reaction SiH3Cl* → SiH3* + Cl* on Si-terminated NiSi2(111) precovered with 3.3 (EtCp) per nm², 1.54 nm² of surface per periodic cell; harmonic transition-state theory on rev-vdW-DF2 (remark: this method missed its lab check on clean surfaces' barriers; the layer has a lower arrangement that the search missed; the barrier may be too high, as the path starts above the reactants' lowest state; the surface itself rearranges; the search may have missed a lower arrangement of the layer); base-10 logarithm of the forward reaction rate constant in s⁻¹ at 200 °C: -4.0; base-10 logarithm of the forward reaction rate constant in s⁻¹ at 300 °C: -1.4; base-10 logarithm of the forward reaction rate constant in s⁻¹ at 400 °C: 0.5; decadic logarithm of the reactive sticking coefficient at 300 °C in the absence of blocking by the layer: -14.3